Computed values

When CN<sub>3</sub>Ti<sub>6</sub> [P2<sub>1</sub>/m, no. 11] is calculated with r2SCAN, the ε″ (interband, 0.5 eV) is 59, the ε″ (interband, 0.75 eV) is 46, the ε″ (interband, 1 eV) is 35, the ε″ (interband, 1.25 eV) is 29, the ε″ (interband, 1.5 eV) is 26 and the ε″ (interband, 2 eV) is 20.
We ran r2SCAN on Ag<sub>4</sub>Al<sub>7</sub> intermetallic [Cm, no. 8] and found that its ε″ (interband, 0.5 eV) is 153, its ε″ (interband, 0.75 eV) is 99, its ε″ (interband, 1 eV) is 59, its ε″ (interband, 1.25 eV) is 39, its ε″ (interband, 1.5 eV) is 30 and its ε″ (interband, 2 eV) is 21.